Relaxed structures from a DFT study of interstitial Co at the perfect screw dislocation in Si (Fd-3m)

They can include metastable forms and reference structures, such as a clean host or a free molecule. Learned potentials proposed many of the starting structures, and made any amorphous part.

The host after the guest has left (Si576), relaxed in r2SCAN:
576
Lattice="20.3435 -18.8596 1.9249 19.8426 18.8596 -1.9245 0 0 15.3992" pbc="T T T"
Si 28.872 9.839 -0.913
Si 26.633 6.732 -0.673
Si 13.279 8.963 -0.693
Si 26.643 9.082 -0.692
Si 13.275 6.608 -0.624
Si 15.5 9.764 -0.552
Si 24.408 13.012 -0.56
Si 17.758 5.871 -0.452
Si 24.42 5.925 -0.489
Si 19.968 9.036 -0.484
Si 22.189 9.844 -0.515
Si 15.502 12.12 -0.531
Si 22.186 12.202 -0.479
Si 17.719 12.928 -0.454
Si 24.423 3.568 -0.362
Si 19.975 6.679 -0.432
Si 22.217 2.76 -0.279
Si 17.787 3.517 -0.309
Si 17.701 15.283 -0.341
Si 19.913 16.1 -0.308
Si 19.855 18.452 -0.078
Si 26.677 -0.372 0.045
Si 15.733 0.36 -0.023
Si 39.071 0.379 -0.028
Si 13.569 -0.456 0.052
Si 5.599 0.445 0.073
Si 34.563 3.444 0.073
Si 30.882 3.687 0.123
Si 28.797 0.53 0.345
Si 5.491 2.788 0.346
Si 24.641 -3.508 0.404
Si 13.501 -2.815 0.364
Si 26.862 -2.7 0.546
Si 7.721 3.511 0.601
Si 11.3 -6.02 0.732
Si 11.316 -3.702 0.651
Si 7.71 5.885 0.698
Si 29.138 -6.667 0.834
Si 9.924 6.654 1.048
Si 29.934 6.847 1.02
Si 9.922 9.019 0.966
Si 29.971 9.161 1.013
Si 9.043 -6.668 1.062
Si 31.352 -5.892 1.168
Si 31.334 -3.513 1.249
Si 12.157 9.765 1.184
Si 14.407 5.841 1.348
Si 27.711 6.039 1.267
Si 25.534 9.859 1.277
Si 25.538 12.222 1.32
Si 6.763 -2.661 1.381
Si 12.205 2.675 1.35
Si 27.545 3.716 1.406
Si 16.63 6.638 1.447
Si 23.309 6.708 1.444
Si 16.624 8.993 1.388
Si 23.309 9.066 1.398
Si 18.843 9.801 1.438
Si 14.368 12.933 1.361
Si 4.545 -3.485 1.498
Si 33.557 -2.759 1.461
Si 14.425 3.483 1.498
Si 21.093 5.9 1.505
Si 18.838 12.156 1.466
Si 21.055 12.965 1.466
Si 10.288 -0.551 1.603
Si 25.425 2.791 1.622
Si 21.116 3.544 1.641
Si 21.032 15.319 1.588
Si 33.448 -0.391 1.689
Si 18.909 2.729 1.651
Si 35.691 0.353 1.831
Si 23.323 -0.393 1.938
Si 2.201 0.415 1.887
Si 12.406 0.352 1.887
Si 18.986 0.379 1.915
Si 25.484 0.427 1.873
Si 16.78 -0.435 1.961
Si 6.681 -0.336 2.019
Si 19.186 -16.129 2.14
Si 35.558 2.696 2.085
Si 21.388 -15.308 2.182
Si 21.27 -3.549 2.215
Si 16.829 -2.788 2.19
Si 21.351 -12.954 2.319
Si 19.08 -6.711 2.339
Si 21.298 -5.903 2.35
Si 14.617 -3.589 2.295
Si 23.479 -2.734 2.264
Si 4.369 3.576 2.273
Si 14.65 -13.064 2.439
Si 16.874 -12.24 2.358
Si 23.567 -12.148 2.399
Si 16.866 -9.878 2.42
Si 23.563 -9.791 2.436
Si 19.088 -9.068 2.376
Si 14.628 -5.943 2.425
Si 25.786 -6.628 2.514
Si 10.153 -2.772 2.518
Si 12.396 -9.077 2.644
Si 25.782 -8.983 2.575
Si 12.413 -6.732 2.645
Si 28.03 -3.491 2.586
Si 8.82 2.869 2.647
Si 30.887 3.738 2.571
Si 28.022 -5.86 2.7
Si 8.715 0.564 2.926
Si 28.781 0.602 2.864
Si 31.07 6.037 2.865
Si 11.058 5.849 3.041
Si 28.855 9.898 2.993
Si 32.501 -6.741 3.09
Si 7.927 -5.856 3.06
Si 7.943 -3.49 3.161
Si 30.238 -2.756 3.204
Si 28.764 2.919 3.206
Si 11.065 3.483 3.182
Si 13.282 6.635 3.23
Si 26.62 6.752 3.238
Si 13.274 8.998 3.158
Si 26.635 9.106 3.201
Si 15.5 9.782 3.286
Si 22.187 9.837 3.335
Si 15.492 12.141 3.296
Si 24.405 13.002 3.282
Si 34.692 -3.56 3.385
Si 17.754 5.86 3.396
Si 24.408 5.942 3.383
Si 19.971 6.672 3.418
Si 19.967 9.028 3.364
Si 22.185 12.194 3.368
Si 17.714 12.939 3.389
Si 36.914 -2.781 3.51
Si 3.398 -2.72 3.477
Si 15.564 2.694 3.481
Si 17.779 3.506 3.54
Si 24.379 3.588 3.544
Si 17.693 15.296 3.498
Si 19.906 16.106 3.537
Si 22.194 2.763 3.612
Si 36.866 -0.425 3.718
Si 26.754 -0.332 3.748
Si 3.249 -0.379 3.8
Si 15.606 0.352 3.837
Si 32.464 0.404 3.751
Si 39.075 0.384 3.789
Si 19.839 18.457 3.783
Si 13.381 -0.461 3.936
Si 20.094 -0.41 3.872
Si 5.413 0.437 3.888
Si 22.281 0.411 3.853
Si 17.967 -15.352 4.049
Si 22.505 -16.095 4.08
Si 17.946 -3.576 4.131
Si 20.156 -2.761 4.112
Si 30.373 -0.535 4.13
Si 34.474 3.494 4.121
Si 13.489 -2.804 4.214
Si 32.229 2.738 4.226
Si 5.486 2.795 4.193
Si 17.998 -12.999 4.257
Si 24.688 -12.931 4.326
Si 20.22 -12.188 4.252
Si 20.212 -9.83 4.302
Si 22.436 -9.023 4.346
Si 15.749 -6.731 4.335
Si 22.432 -6.663 4.299
Si 17.967 -5.93 4.258
Si 24.63 -3.489 4.25
Si 13.51 -12.248 4.435
Si 15.748 -9.088 4.362
Si 24.654 -5.852 4.395
Si 26.849 -2.664 4.369
Si 26.91 -12.149 4.501
Si 13.529 -9.892 4.507
Si 26.908 -9.794 4.515
Si 11.257 -3.521 4.468
Si 7.666 3.686 4.485
Si 11.259 -5.893 4.574
Si 7.67 6.005 4.563
Si 29.143 -6.682 4.688
Si 29.137 -9.041 4.761
Si 29.97 6.748 4.847
Si 9.927 9.026 4.817
Si 9.922 6.668 4.892
Si 29.994 9.089 4.855
Si 9.031 -6.616 4.953
Si 31.395 -6.013 5.002
Si 31.404 -3.691 5.065
Si 27.767 5.922 5.115
Si 12.156 9.777 5.059
Si 25.513 9.89 5.142
Si 6.775 -2.695 5.205
Si 12.218 2.647 5.229
Si 27.74 3.547 5.245
Si 14.407 5.83 5.195
Si 16.625 8.993 5.226
Si 25.52 12.241 5.184
Si 14.381 12.91 5.215
Si 4.553 -3.502 5.336
Si 33.585 -2.783 5.32
Si 16.63 6.635 5.293
Si 23.298 6.717 5.309
Si 23.299 9.073 5.258
Si 18.846 9.801 5.284
Si 18.842 12.159 5.306
Si 21.062 12.969 5.311
Si 8.697 0.531 5.446
Si 14.436 3.467 5.352
Si 21.084 5.905 5.362
Si 21.043 15.326 5.427
Si 18.891 2.731 5.511
Si 25.531 2.793 5.454
Si 21.094 3.551 5.513
Si 33.648 -0.411 5.593
Si 6.577 -0.37 5.723
Si 18.965 0.379 5.746
Si 25.673 0.446 5.695
Si 35.825 0.364 5.701
Si 16.776 -0.439 5.767
Si 23.453 -0.376 5.783
Si 2.203 0.414 5.778
Si 19.124 -16.125 5.947
Si 12.303 0.322 5.882
Si 21.351 -15.317 6.004
Si 16.822 -2.789 6.032
Si 35.642 2.705 5.991
Si 14.612 -3.597 6.141
Si 21.283 -3.535 6.07
Si 23.498 -2.72 6.123
Si 4.361 3.573 6.112
Si 21.348 -12.962 6.163
Si 16.871 -12.217 6.207
Si 23.568 -12.158 6.247
Si 19.091 -9.056 6.228
Si 19.087 -6.7 6.192
Si 21.307 -5.891 6.202
Si 14.646 -13.016 6.31
Si 16.869 -9.86 6.271
Si 23.56 -9.801 6.284
Si 14.628 -5.951 6.266
Si 25.787 -9.017 6.417
Si 12.405 -6.729 6.447
Si 25.782 -6.654 6.356
Si 28.005 -3.5 6.406
Si 8.83 2.754 6.351
Si 31.112 3.488 6.429
Si 12.399 -9.086 6.464
Si 28.007 -5.867 6.541
Si 10.162 -2.881 6.516
Si 31.128 5.856 6.641
Si 30.365 -0.57 6.652
Si 10.268 -0.576 6.786
Si 28.876 9.842 6.833
Si 7.905 -5.837 6.943
Si 30.256 -2.88 6.914
Si 11.04 5.844 6.883
Si 32.5 -6.728 6.985
Si 11.033 3.477 7.003
Si 26.637 6.742 7.041
Si 13.28 8.963 7.002
Si 26.643 9.09 7.022
Si 7.91 -3.479 7.055
Si 28.913 2.779 7.14
Si 13.276 6.608 7.073
Si 15.503 9.758 7.131
Si 15.509 12.11 7.139
Si 24.404 13.016 7.15
Si 34.714 -3.596 7.232
Si 24.426 5.932 7.224
Si 19.965 9.038 7.219
Si 22.185 9.847 7.195
Si 22.182 12.206 7.225
Si 17.723 12.924 7.236
Si 3.418 -2.721 7.316
Si 15.576 2.702 7.346
Si 17.757 5.874 7.251
Si 19.974 6.682 7.277
Si 17.712 15.279 7.342
Si 36.926 -2.79 7.366
Si 22.231 2.765 7.449
Si 17.784 3.52 7.404
Si 24.441 3.577 7.378
Si 19.921 16.098 7.38
Si 32.414 0.33 7.505
Si 36.891 -0.44 7.606
Si 19.872 18.449 7.605
Si 3.382 -0.377 7.654
Si 20.078 -0.407 7.701
Si 26.667 -0.368 7.731
Si 15.734 0.36 7.681
Si 22.284 0.411 7.661
Si 39.079 0.382 7.658
Si 13.57 -0.456 7.755
Si 5.605 0.44 7.768
Si 22.492 -16.091 7.911
Si 18.021 -15.34 7.917
Si 17.939 -3.57 7.979
Si 20.15 -2.758 7.958
Si 28.788 0.542 7.999
Si 5.496 2.785 8.031
Si 34.532 3.467 8.006
Si 18.005 -12.988 8.102
Si 20.225 -12.183 8.096
Si 20.217 -9.827 8.149
Si 22.433 -6.666 8.148
Si 17.961 -5.926 8.109
Si 24.642 -3.506 8.101
Si 13.502 -2.815 8.066
Si 24.689 -12.932 8.182
Si 15.746 -9.088 8.217
Si 22.438 -9.022 8.193
Si 15.742 -6.73 8.188
Si 24.656 -5.865 8.241
Si 26.864 -2.696 8.241
Si 32.316 2.641 8.222
Si 13.517 -12.235 8.294
Si 7.724 3.508 8.293
Si 26.903 -12.13 8.397
Si 13.518 -9.87 8.362
Si 26.905 -9.78 8.391
Si 11.303 -6.022 8.438
Si 11.317 -3.703 8.354
Si 7.71 5.882 8.395
Si 29.141 -6.674 8.532
Si 29.14 -9.037 8.612
Si 30.028 6.64 8.665
Si 9.923 6.65 8.746
Si 9.921 9.013 8.665
Si 30.025 9.009 8.689
Si 9.046 -6.664 8.794
Si 31.358 -5.91 8.866
Si 31.358 -3.537 8.95
Si 27.765 6.003 8.943
Si 12.156 9.755 8.883
Si 27.792 3.686 9.048
Si 14.403 5.843 9.048
Si 25.538 9.856 8.99
Si 25.538 12.22 9.028
Si 6.761 -2.661 9.094
Si 12.2 2.675 9.052
Si 16.625 6.644 9.146
Si 16.619 9 9.086
Si 23.312 9.066 9.105
Si 18.838 9.804 9.138
Si 14.392 12.866 9.052
Si 4.54 -3.481 9.203
Si 33.604 -2.844 9.164
Si 14.417 3.484 9.199
Si 21.1 5.901 9.211
Si 23.319 6.708 9.156
Si 18.833 12.159 9.165
Si 21.05 12.968 9.168
Si 10.285 -0.551 9.307
Si 25.594 2.794 9.295
Si 21.027 15.322 9.29
Si 33.532 -0.51 9.4
Si 18.916 2.732 9.362
Si 21.13 3.545 9.36
Si 35.745 0.34 9.535
Si 23.341 -0.382 9.64
Si 2.215 0.415 9.576
Si 12.404 0.351 9.588
Si 18.987 0.381 9.62
Si 25.509 0.433 9.574
Si 16.78 -0.436 9.664
Si 6.678 -0.335 9.724
Si 19.188 -16.123 9.792
Si 21.391 -15.304 9.849
Si 35.762 2.692 9.811
Si 21.277 -3.543 9.915
Si 16.829 -2.79 9.892
Si 21.348 -12.951 10.012
Si 19.085 -6.705 10.039
Si 21.303 -5.897 10.05
Si 14.617 -3.596 9.996
Si 23.488 -2.726 9.963
Si 4.381 3.577 9.955
Si 16.879 -12.226 10.061
Si 23.565 -12.147 10.095
Si 16.871 -9.868 10.123
Si 23.563 -9.79 10.133
Si 19.093 -9.061 10.077
Si 14.628 -5.952 10.127
Si 14.656 -13.033 10.16
Si 25.788 -6.629 10.211
Si 10.151 -2.773 10.221
Si 12.411 -9.1 10.345
Si 25.782 -8.984 10.272
Si 12.414 -6.75 10.346
Si 28.041 -3.497 10.279
Si 8.813 2.869 10.347
Si 28.025 -5.866 10.396
Si 31.23 3.438 10.426
Si 28.815 0.561 10.521
Si 31.174 5.808 10.529
Si 8.711 0.564 10.63
Si 11.055 5.848 10.741
Si 28.904 9.79 10.678
Si 32.505 -6.756 10.792
Si 7.931 -5.865 10.782
Si 7.943 -3.494 10.875
Si 30.258 -2.78 10.895
Si 28.961 2.854 10.895
Si 11.058 3.482 10.882
Si 13.279 6.633 10.932
Si 26.668 6.711 10.927
Si 13.271 8.995 10.862
Si 26.66 9.068 10.892
Si 15.499 9.773 10.996
Si 22.182 9.84 11.036
Si 15.495 12.127 11.014
Si 24.401 13.003 10.983
Si 34.746 -3.655 11.066
Si 17.749 5.865 11.096
Si 24.444 5.925 11.078
Si 19.968 6.675 11.117
Si 19.962 9.032 11.064
Si 22.18 12.197 11.07
Si 17.714 12.932 11.096
Si 36.943 -2.808 11.205
Si 3.392 -2.716 11.18
Si 15.557 2.693 11.18
Si 17.77 3.509 11.239
Si 24.489 3.57 11.225
Si 17.697 15.287 11.21
Si 19.907 16.103 11.246
Si 22.266 2.764 11.303
Si 36.921 -0.455 11.409
Si 26.783 -0.342 11.441
Si 32.593 0.241 11.439
Si 3.245 -0.375 11.502
Si 15.602 0.35 11.536
Si 39.12 0.372 11.482
Si 19.844 18.453 11.497
Si 13.378 -0.466 11.636
Si 20.105 -0.406 11.572
Si 5.409 0.441 11.59
Si 22.297 0.412 11.555
Si 22.524 -16.094 11.749
Si 18.107 -15.343 11.752
Si 17.95 -3.575 11.831
Si 20.162 -2.758 11.811
Si 30.423 -0.554 11.786
Si 34.721 3.476 11.788
Si 24.637 -3.489 11.947
Si 13.486 -2.811 11.914
Si 5.476 2.799 11.893
Si 18.013 -12.991 11.959
Si 24.689 -12.931 12.021
Si 20.231 -12.179 11.953
Si 20.22 -9.823 12.003
Si 22.442 -9.018 12.045
Si 15.752 -6.735 12.038
Si 22.436 -6.659 11.998
Si 17.97 -5.93 11.959
Si 15.755 -9.093 12.069
Si 24.659 -5.851 12.094
Si 26.859 -2.671 12.062
Si 32.625 2.516 12.083
Si 13.543 -12.256 12.152
Si 26.91 -12.151 12.198
Si 13.537 -9.901 12.22
Si 26.907 -9.797 12.213
Si 11.254 -3.533 12.166
Si 7.659 3.686 12.186
Si 11.261 -5.909 12.271
Si 7.668 6.005 12.263
Si 29.14 -6.692 12.386
Si 29.135 -9.048 12.46
Si 9.924 9.024 12.519
Si 9.054 -6.691 12.643
Si 30.044 6.561 12.57
Si 9.919 6.667 12.593
Si 30.033 8.957 12.553
Si 31.392 -6.033 12.703
Si 31.407 -3.716 12.766
Si 27.798 5.877 12.819
Si 12.153 9.774 12.764
Si 25.522 9.875 12.824
Si 6.768 -2.687 12.905
Si 12.211 2.646 12.928
Si 14.404 5.829 12.896
Si 16.621 8.995 12.938
Si 23.304 9.066 12.947
Si 25.525 12.229 12.872
Si 14.381 12.894 12.942
Si 4.548 -3.499 13.039
Si 33.64 -2.942 12.994
Si 27.882 3.511 12.956
Si 16.626 6.636 12.997
Si 23.306 6.709 12.992
Si 18.843 9.802 12.987
Si 18.839 12.159 13.014
Si 21.058 12.97 13.015
Si 8.692 0.533 13.149
Si 14.429 3.467 13.051
Si 21.089 5.903 13.052
Si 21.039 15.326 13.137
Si 33.761 -0.632 13.234
Si 18.898 2.73 13.194
Si 25.629 2.779 13.159
Si 21.106 3.547 13.182
Si 6.571 -0.364 13.427
Si 35.876 0.326 13.378
Si 18.964 0.378 13.441
Si 25.704 0.432 13.396
Si 16.775 -0.442 13.464
Si 23.471 -0.376 13.482
Si 2.205 0.414 13.486
Si 19.243 -16.134 13.634
Si 12.3 0.321 13.58
Si 35.868 2.689 13.638
Si 21.431 -15.313 13.696
Si 16.82 -2.793 13.731
Si 14.61 -3.604 13.84
Si 21.289 -3.533 13.768
Si 23.507 -2.719 13.821
Si 4.365 3.575 13.825
Si 21.362 -12.959 13.862
Si 16.883 -12.22 13.921
Si 23.577 -12.153 13.945
Si 19.098 -9.055 13.931
Si 19.09 -6.698 13.893
Si 21.311 -5.89 13.902
Si 14.664 -13.041 14.029
Si 16.877 -9.863 13.979
Si 23.565 -9.798 13.983
Si 14.625 -5.96 13.967
Si 25.791 -9.016 14.117
Si 12.4 -6.742 14.147
Si 25.782 -6.655 14.056
Si 28.002 -3.503 14.102
Si 8.823 2.756 14.054
Si 12.398 -9.102 14.165
Si 28.006 -5.869 14.24
Si 10.161 -2.884 14.21
Si 30.348 -0.567 14.305
Si 10.266 -0.578 14.482
Si 32.576 2.491 14.529
Si 7.91 -5.853 14.612
Si 30.247 -2.873 14.6
Si 11.039 5.845 14.584
Si 31.096 5.883 14.574
Si 32.496 -6.731 14.694
Si 7.912 -3.49 14.738
Si 11.029 3.477 14.705
Si 34.712 -3.616 14.973
Si 3.413 -2.719 15.021
Si 32.481 0.202 14.994
Si 15.578 2.701 15.038
Si 36.921 -2.798 15.078
Si 28.773 2.802 15.05
Si 36.883 -0.448 15.32
Si 3.376 -0.375 15.364
Si 20.077 -0.411 15.395
Si 22.283 0.407 15.352
Si 22.501 -16.093 15.635
Si 18.181 -15.34 15.596
Si 17.938 -3.573 15.677
Si 20.149 -2.761 15.655
Si 18.031 -12.993 15.805
Si 20.241 -12.177 15.798
Si 22.435 -6.665 15.849
Si 17.959 -5.93 15.808
Si 24.69 -12.929 15.885
Si 20.226 -9.824 15.851
Si 15.739 -9.095 15.919
Si 22.444 -9.02 15.894
Si 15.738 -6.736 15.889
Si 24.657 -5.865 15.942
Si 13.489 -12.248 16.018
Si 26.904 -12.128 16.099
Si 13.506 -9.878 16.065
Si 26.905 -9.777 16.093
Si 29.14 -9.032 16.314
